| Crystal | Symmetry | System | Theory | Minimum over k of Ec(k) − Ev(k) in r2SCAN-based G0W0 [eV] | r2SCAN-based G0W0 direct–fundamental gap difference [eV] | measured |
|---|---|---|---|---|---|---|
| rock-salt BaSe | - | start: r²SCAN | G0W0 from r²SCAN | 3.81 | 0.22 | smallest direct gap = 3.66 eV (NaCl structure, 2 K, at X) |
| KAlTiO4 | Pnn2 | start: r²SCAN | G0W0 from r²SCAN | 7.75 | 0.07 | - |
| MgRh2O4 | P2/m | - | G0W0 from r²SCAN | 2.08 | 0.06 | - |
| HgGaBSe4 | I-4 | start: r²SCAN | G0W0 from r²SCAN | 2.24 | 0.01 | - |
| LiNbRhIn | F-43m | start: r²SCAN | G0W0 from r²SCAN | 1.24 | 0.44 | - |
| PI3 | P63cm | start: r²SCAN | G0W0 from r²SCAN | 3.38 | 0.10 | - |
| HP3-SiS2 | - | start: r²SCAN | G0W0 from r²SCAN | 4.79 | 0.12 | - |
| KLa3O2N2 | Cm | - | G0W0 from r²SCAN | 2.17 | 0.00 | - |
| (H3O)Ge2HBr2 | R3m | start: r²SCAN | G0W0 from r²SCAN | 1.38 | 0.00 | - |
| Na2SrSbH | I4/mcm | start: r²SCAN | G0W0 from r²SCAN | 1.68 | 0.23 | - |
| KBH4 | F-43m | start: r²SCAN | G0W0 from r²SCAN | 9.82 | 0.00 | - |
| KAgPo | P4/nmm | start: r²SCAN | G0W0 from r²SCAN | 0.98 | 0.00 | - |
| rhombohedral LaAlO3 | R-3c | start: r²SCAN | G0W0 from r²SCAN | 6.16 | 0.11 | band gap = 5.6 eV (perovskite) |
| LaScS3 | Cmcm | start: r²SCAN | G0W0 from r²SCAN | 2.17 | 0.45 | - |
| SnAsBr | P-3m1 | start: r²SCAN | G0W0 from r²SCAN | 1.78 | 0.00 | - |
| SeO2 | Ama2 | start: r²SCAN | G0W0 from r²SCAN | 5.95 | 0.33 | - |